Simulation summary

Calculations on Zr₂CoSi₂ (Immm) (lattice fixed to that of Zr₂PdSi₂) with PBEsol yield a near-Fermi-level density of states (DOS, window half-width ≈ 0.2 eV) of 0.725 states/eV per atom.
With vdW-DF-cx, we obtain for YScCu2Ga2 (P-3m1) (at 6 GPa) a theoretical E_gap of 0.0 eV.
With r2SCAN, we obtain for Pd4Zn2CdSn (P4/mmm) a formation energy from the elements of -0.5 eV atom⁻¹.
Calculations on MoCu₃ (Pmmm) with r2SCAN yield an average electron speed at the Fermi level of 4.023 10⁵ m/s, a direction-averaged Drude plasma frequency of 5.774 eV and a (ρλ)_avg over directions of 9.171 10⁻¹⁶ Ω m².
With LDA, we obtain for HfTi2S6 (C2/m) (remark: doubtful: the gap is so narrow that the bands may be crossed or inverted) a theoretical E_gap of 0.1 eV.
Calculations on YZrIn₄ (F4̄3m) with PBEsol (remark: without LO-TO splitting) yield an ω_max(Γ) of 245 cm^-1.
Calculations on ordered K₀.₅Li₀.₅O (P6₃/mmc) with PBEsol yield a lowest q = 0 optical phonon frequency ν_opt (minus sign if imaginary) of -83.33 cm^-1, an average high-frequency dielectric constant of 2.802, a mean long-wavelength refractive index of 1.674 and a birefringence (n_e − n_o) of 0.143.
With PBEsol+SOC, we obtain for Cu₄MnSe₄ (I4̄2m) a net spin moment of 0.3 μ_B/atom.